Calculated properties

Within PBEsol, a neutral Ga vacancy (13-fold site) in HfV6Ga6 in Immm (26-atom cell) (remark: doubtful: it relaxed to a cell whose proportions differ from the given one's by over 8%) is found to have an electronic density of states near the Fermi level (within about 0.4 eV) of 0.893 states/eV per atom.
V(Zr)^{0} in hexagonal Zr2AgZn6 in #191 (27-atom supercell) was studied in TPSS, where its electronic density of states near the Fermi level (within about 0.4 eV) equals 0.548 states/eV per atom.
V(Br)^{0} in trigonal TlMnVBr6 in #149 (27-atom supercell) was studied in HSE06, where its electronic density of states near the Fermi level (within about 0.4 eV) equals 0.098 states/eV per atom, its spin polarization near EF equals 100 %, its total spin magnetic moment of the cell equals 22 Bohr magnetons and its largest local spin magnetic moment μ_spin equals 4.639 Bohr magnetons.
Cr(Mo) in trigonal TiTa2Mo6 in #162 (substitution level 1/18) was studied in LDA, where its electronic density of states near the Fermi level (within about 0.4 eV) equals 0.704 states/eV per atom.
Within r2SCAN, Al(Si) (site 1 of 3) in trigonal Ti3Mo2Si3C8 in #156 (16.7% Al doping) is found to have an electronic density of states near the Fermi level (within about 0.4 eV) of 0.324 states/eV per atom.
Within r2SCAN, Rh(i)^{0} in hexagonal Mg3Ir2RhSn3 in #189 (27-atom supercell) is found to have an electronic density of states near the Fermi level (within about 0.4 eV) of 0.434 states/eV per atom.
Within r2SCAN, Mg2Cu in Fddd is found to have an electronic density of states near the Fermi level (within about 0.4 eV) of 0.302 states/eV per atom.
Hf substituting for W in Nb4WC2N3 in P-6m2 (1 in 4) was studied in SCAN+rVV10, where its electronic density of states near the Fermi level (within about 0.4 eV) equals 0.347 states/eV per atom.
tetragonal CrCo8 in #139 was studied in PBEsol (remark: doubtful), where its electronic density of states near the Fermi level (within about 0.4 eV) equals 1.265 states/eV per atom, its spin polarization near EF equals -45.00 % and its largest local spin magnetic moment μ_spin equals 1.610 Bohr magnetons.
CoNi in Pmmn was studied in PBEsol, where its electronic density of states near the Fermi level (within about 0.4 eV) equals 1.056 states/eV per atom, its spin polarization near EF equals -68.60 % and its largest local spin magnetic moment μ_spin equals 1.719 Bohr magnetons. In experiments on CoNi (Fm-3m), the ordered moment is 1.8 μB (for Co, neutron diffraction).
Within r2SCAN+rVV10, I(Te) (site 2 of 4) in trigonal NbMo3Se4Te4 in #156 (6.25% I doping) is found to have an electronic density of states near the Fermi level (within about 0.4 eV) of 0.238 states/eV per atom.
Cd(In) in monoclinic Pd3InSn2 in #12 (substitution level 1/6) was studied in HSE06, where its electronic density of states near the Fermi level (within about 0.4 eV) equals 0.376 states/eV per atom.
As(Si) (site 3 of 3) in 5H-CaAlSi in #187 (substitution level 1/20) was studied in HISS, where its electronic density of states near the Fermi level (within about 0.4 eV) equals 0.221 states/eV per atom.
Within HSE06, Ni(Pd) in monoclinic Pd2Cu3 in #12 (substitution level 1/12) is found to have an electronic density of states near the Fermi level (within about 0.4 eV) of 0.234 states/eV per atom.
Within r2SCAN, Li(Mg) in cubic MgPt6Pd in #225 (substitution level 1/4) is found to have an electronic density of states near the Fermi level (within about 0.4 eV) of 0.949 states/eV per atom.
H(i)^{0} in tetragonal La2Ir4AlSn3 in #115 (30-atom supercell) was studied in r2SCAN, where its electronic density of states near the Fermi level (within about 0.4 eV) equals 0.535 states/eV per atom.
Within mBEEF, a neutral Ni-on-Pt antisite (next to 4 Fe and 8 Pt) in Fe4Pt5Ni4 in P-1 (26-atom cell) is found to have an electronic density of states near the Fermi level (within about 0.4 eV) of 0.651 states/eV per atom, a spin polarization near EF of -54.84 %, a total spin magnetic moment of the cell of 36.12 Bohr magnetons and a largest local spin magnetic moment μ_spin of 3.301 Bohr magnetons.
Cd(Si) in fluorite-type CoSi2 in #225 (12.5% Cd doping) was studied in r2SCAN, where its electronic density of states near the Fermi level (within about 0.4 eV) equals 0.435 states/eV per atom.
Within HSE06, Ti3Al in Pm-3n is found to have an electronic density of states near the Fermi level (within about 0.4 eV) of 0.933 states/eV per atom.
Within rMS-RPBEl, In(Pd) (next to 4 Al and 8 Pd) in tetragonal TaPd6Al in #123 (substitution level 1/24) is found to have an electronic density of states near the Fermi level (within about 0.4 eV) of 0.446 states/eV per atom.
Mg(Bi) in trigonal Au6GeBi2 in #147 (substitution level 1/6) was studied in HSE06, where its electronic density of states near the Fermi level (within about 0.4 eV) equals 0.283 states/eV per atom.
Within r2SCAN, V(Pt)^{0} in orthorhombic Fe3PtPdNi7 in #25 (48-atom supercell) is found to have an electronic density of states near the Fermi level (within about 0.4 eV) of 0.601 states/eV per atom, a spin polarization near EF of -54.89 %, a total spin magnetic moment of the cell of 62.14 Bohr magnetons and a largest local spin magnetic moment μ_spin of 3.348 Bohr magnetons.
Si(C) in cubic Zr3V3C in #227 (substitution level 1/4) was studied in HISS, where its electronic density of states near the Fermi level (within about 0.4 eV) equals 0.760 states/eV per atom.
Os(Ru) in tetragonal YRu4P2 in #136 (substitution level 1/16) was studied in r2SCAN, where its electronic density of states near the Fermi level (within about 0.4 eV) equals 0.711 states/eV per atom.
In substituting for Ge in Mn3Ge in P63/mmc (16.7% In) was studied in r2SCAN (remark: doubtful: the cell isn't fully relaxed), where its electronic density of states near the Fermi level (within about 0.4 eV) equals 0.702 states/eV per atom, its spin polarization near EF equals -31.77 %, its total spin magnetic moment of the cell equals 60.72 Bohr magnetons and its largest local spin magnetic moment μ_spin equals 3.518 Bohr magnetons.
Within r2SCAN+SOC, V(Pd)^{0} (6-fold site) in monoclinic Ca2Pd3Sb2 in #12 (28-atom supercell) is found to have an electronic density of states near the Fermi level (within about 0.4 eV) of 0.410 states/eV per atom.
Li(Cu) (site 2 of 4) in tetragonal PdCu4 in #84 (substitution level 1/32) was studied in MS1, where its electronic density of states near the Fermi level (within about 0.4 eV) equals 0.321 states/eV per atom.
Within optB88-vdW, tetragonal Zr2PdNi3In2 in #115 is found to have an electronic density of states near the Fermi level (within about 0.4 eV) of 0.709 states/eV per atom.
Ag(Au) (next to 8 Au, 3 In and 1 Pd) in monoclinic PdAu3In2 in #12 (substitution level 1/18) was studied in PBEsol, where its electronic density of states near the Fermi level (within about 0.4 eV) equals 0.312 states/eV per atom.
As(Ge) (site 2 of 3) in tetragonal Ca2ZrPt3Ge4 in #115 (12.5% As doping) was studied in LDA, where its electronic density of states near the Fermi level (within about 0.4 eV) equals 0.427 states/eV per atom.
Zr6AuBi2 in P31m was studied in PBEsol, where its electronic density of states near the Fermi level (within about 0.4 eV) equals 0.739 states/eV per atom.
Zr2Pd3Te10 in P-1 was studied in r2SCAN-L (remark: doubtful: the average over energy may be far from the value at the Fermi level itself, and can even change the other way), where its electronic density of states near the Fermi level (within about 0.4 eV) equals 0.487 states/eV per atom.